We ran mBEEF on a neutral interstitial Li atom (Li_i) in CsRbTeF6 (P3) (supercell size: 27 atoms, reference: pure elements) (remark: doubtful: it includes the strain energy of another functional's geometry) and found that its formation enthalpy is -1.15 eV.
We ran DFT-r2SCAN on neutral Co on the Pt site (Co_Pt) (site 1 of 5) in VCoPt14 (P4/mmm) (supercell size: 32 atoms, reference: pure elements) and found that its formation enthalpy is -0.57 eV.